Simulation summary

Task: estimate the HSE06 on r²SCAN geometries result for an H atom (neighbours In at 1.78 Å (which has 4 O), Zn at 1.88 Å (4 O); nearest O at 2.44 and 2.65 Å) at an O vacancy holding one H (charge 0; as H on metal; the missing O was bonded to 2 In and 2 Zn; nearest metals In at 2.0 Å, Zn at 2.2 Å, Zn at 2.2 Å, In at 2.2 Å and Ga at 2.7 Å) in InGaZnO₄ (amorphous, low density, 5.24 g/cm³) (remark: a learned potential made the glass; it may ionize in a larger cell; this form is never the stable one in HSE06).
Answer: atomic s spin population ρs in the PAW sphere 0.005 electrons